{"compound": "NbW3Se8", "space_group": "P-6m2", "system": "S substituting for Se (site 2 of 4), 1 in 24", "method": "r²SCAN+rVV10", "lattice constant a [angstrom]": 3.333, "c [angstrom]": 26.09, "mean distance between the dopant and its 3 nearest neighbours [angstrom]": 2.416, "relative variation of the volume per atom [%]": -0.484}